First-principles data

Formula  Method  Remark  ΔE (surface-bond-breaking vs lowest-energy intact configuration) [eV]
a 5-atom Pd cluster on bare Si(100), with buckled dimers (p(2×2))  r2SCAN+rVV10  this method missed its lab check; reactions weren't searched for, so a lower one may exist  -0.59
adsorbed Nb 4-mer on clean rutile-type TiO₂(110)  r2SCAN+rVV10  depends on the slab's thickness; this method missed its lab check; reactions weren't searched for, so a lower one may exist  -0.53